Simulation summary

- ZnCuRbS2 (Cmme, no. 67): hybrid DFT (HSE06) theoretical min. direct gap 3.369 eV
- C6H4FNO (P2_1, no. 4): GW (G0W0 from r2SCAN) theoretical min. direct gap 2.293 eV